DFT results

Formula & Space group & System & Method & Result \\
\hline
Mn3CoAs3 & Pnma & (011) surface & r2SCAN & specific surface energy 0.74 J/m2 \\
Ta₂₈AgTe₄Se₄ & Cmmm, orthorhombic & - & r2SCAN+rVV10 & average volume per atom 20.1 Å3/atom \\
VCoB₃ & Cmcm, orthorhombic & - & PBEsol & E_f -0.69 eV per atom \\
NbP (10-12) surface & P6₃/mmc, hexagonal & - & r2SCAN & work function φ 4.50 eV \\